Relaxed structures from a DFT study of an adlayer of CH3CH(CH2)CH3 on Al/Cu-terminated θ-CuAl2(101)

They can include metastable forms and reference structures, such as a clean host or a free molecule. Learned potentials proposed many of the starting structures, and made any amorphous part.

A slab (Al48C40Cu24H90), relaxed in rev-vdW-DF2 with the first 30 atoms held:
202
Lattice="12.0884 0 0 -3.0221 11.6434 0 0 0 25" pbc="T T F"
Al 3.979 2.763 6
Al 10.023 2.763 6
Al 0.957 6.644 6
Al 7.001 6.644 6
Al -2.065 10.525 6
Al 3.979 10.525 6
Cu 0 1.254 6.348
Cu 6.044 1.254 6.348
Cu 3.022 5.135 6.348
Cu 9.066 5.135 6.348
Cu 0 9.016 6.348
Cu 6.044 9.016 6.348
Al 0.957 3.626 6.696
Al 7.001 3.626 6.696
Al 3.979 7.507 6.696
Al 10.023 7.507 6.696
Al 0.957 11.388 6.696
Al 7.001 11.388 6.696
Al 2.065 1.235 7.896
Al 8.11 1.235 7.896
Al -0.957 5.116 7.896
Al 5.088 5.116 7.896
Al 2.065 8.997 7.896
Al 8.11 8.997 7.896
Cu 3.022 3.607 8.244
Cu 9.066 3.607 8.244
Cu 0 7.488 8.244
Cu 6.044 7.488 8.244
Cu 3.022 11.369 8.244
Cu 9.066 11.369 8.244
Al 1.957 5.94 8.473
Al 8.001 5.94 8.473
Al 5.007 2.022 8.606
Al 11.052 2.022 8.607
Al -0.936 9.913 8.613
Al 5.108 9.914 8.613
Al 0.96 3.52 9.648
Al 7.004 3.519 9.647
Al 3.909 7.495 9.572
Al 9.953 7.494 9.572
Al 0.995 11.377 9.914
Al 7.039 11.377 9.915
Cu 2.925 1.998 10.223
Cu 8.97 1.998 10.223
Cu -0.207 6.034 10.226
Cu 5.837 6.034 10.226
Cu 3.014 9.836 10.226
Cu 9.058 9.836 10.226
Al 3.995 4.26 10.402
Al 10.041 4.26 10.402
Al 1.024 8.269 10.467
Al 7.068 8.268 10.468
Al 0.956 0.504 10.577
Al 7 0.505 10.578
Al 1.998 5.807 11.207
Al 8.042 5.805 11.206
Al -0.875 9.869 11.517
Al 5.17 9.869 11.517
Al 5.017 1.942 11.565
Al 11.061 1.942 11.566
Cu 0.038 4.189 11.745
Cu 6.082 4.189 11.744
Cu 3.267 8.072 11.862
Cu 9.31 8.071 11.862
Cu 2.866 0.54 12.385
Cu 8.91 0.541 12.387
Al 4.395 6.017 12.442
Al 10.438 6.016 12.443
Al 1.714 10.306 12.412
Al 7.759 10.306 12.412
Al 1.862 2.767 12.513
Al 7.908 2.769 12.511
H 0.884 7.434 13.045
H 6.927 7.435 13.047
H 1.59 5.83 13.391
H 7.633 5.831 13.391
H 4.377 3.871 13.773
H 10.425 3.869 13.775
H -0.076 4.556 13.839
H 5.967 4.555 13.837
C 1.29 6.79 13.842
C 7.333 6.79 13.843
C 3.747 7.61 13.825
C 9.791 7.609 13.825
C -1.139 4.804 13.989
C 4.904 4.805 13.987
H -1.881 8.616 13.961
H 4.164 8.617 13.963
H -0.458 2.47 14.204
H 5.588 2.472 14.199
H 2.449 4.604 14.322
H 8.495 4.604 14.32
H -1.492 7.014 14.259
H 4.552 7.014 14.258
H 3.4 9.975 14.334
H 9.445 9.974 14.335
C 2.408 10.442 14.341
C 8.453 10.442 14.342
H 2.633 11.518 14.281
H 8.679 11.518 14.281
H 4.158 1.201 14.43
H 10.203 1.198 14.432
C 2.124 3.567 14.38
C 8.171 3.567 14.379
H 0.374 11.267 14.376
H 6.417 11.265 14.377
H 0.475 6.537 14.517
H 6.519 6.536 14.518
C 3.216 0.666 14.566
C 9.26 0.665 14.566
H 0.871 1.382 14.577
H 6.916 1.383 14.574
H 3.014 2.974 14.596
H 9.06 2.974 14.596
C 2.42 7.462 14.596
C 8.464 7.462 14.597
H 2.118 8.496 14.639
H 8.162 8.496 14.64
C 0.225 2.158 15.005
C 6.27 2.159 15.002
H 0.388 8.487 14.997
H 6.435 8.486 15.004
H -0.472 9.989 15.122
H 5.574 9.988 15.124
H 3.561 5.573 15.34
H 9.606 5.573 15.34
C 1.04 3.367 15.447
C 7.085 3.368 15.445
H 0.399 4.231 15.355
H 6.445 4.232 15.351
C 4.549 5.167 15.475
C 10.593 5.167 15.477
C 0.323 9.397 15.589
C 6.369 9.397 15.592
C 1.648 10.176 15.696
C 7.694 10.177 15.698
H -0.369 1.706 15.795
H 5.674 1.708 15.79
H -2.127 11.388 15.785
H 3.915 11.388 15.783
H -0.699 7.21 15.921
H 5.343 7.21 15.921
C 2.721 0.924 16.021
C 8.764 0.923 16.021
H 2.362 1.934 15.984
H 8.405 1.934 15.983
H 3.999 3.102 16.039
H 10.043 3.103 16.042
H 1.343 11.169 15.979
H 7.39 11.17 15.98
C 2.367 6.979 16.06
C 8.411 6.98 16.061
H 2.165 5.907 16.151
H 8.21 5.907 16.152
C -0.721 6.192 16.31
C 5.323 6.191 16.309
C 4.353 4.029 16.478
C 10.397 4.03 16.48
H 0.3 5.864 16.496
H 6.344 5.864 16.494
H 1.527 7.478 16.546
H 7.571 7.477 16.547
C 1.58 0.079 16.56
C 7.621 0.079 16.559
H 3.256 7.217 16.64
H 9.301 7.218 16.64
H -0.041 9.124 16.591
H 6.005 9.127 16.596
H 3.421 9.203 16.646
H 9.468 9.205 16.647
C 2.496 9.726 16.915
C 8.543 9.727 16.916
C 1.359 3.399 16.982
C 7.403 3.399 16.98
H 4.718 1.341 17.053
H 10.758 1.342 17.057
H -0.794 3.818 17.054
H 5.25 3.816 17.051
H -1.072 10.839 17.09
H 4.968 10.839 17.089
C 3.711 0.961 17.242
C 9.752 0.96 17.244
H 3.618 4.381 17.212
H 9.662 4.383 17.213
H 1.004 0.657 17.3
H 7.045 0.658 17.297
H 2.332 3.04 17.295
H 8.377 3.043 17.292
H -1.2 6.249 17.301
H 4.843 6.247 17.3
H 1.273 4.421 17.381
H 7.315 4.421 17.379
H 0.626 2.785 17.525
H 6.671 2.784 17.521
H 2.779 10.594 17.517
H 8.825 10.594 17.519
H 1.919 9.072 17.58
H 7.966 9.072 17.581
H 0.791 11.622 17.722
H 6.833 11.62 17.721
H 3.268 1.615 18.011
H 9.305 1.612 18.013
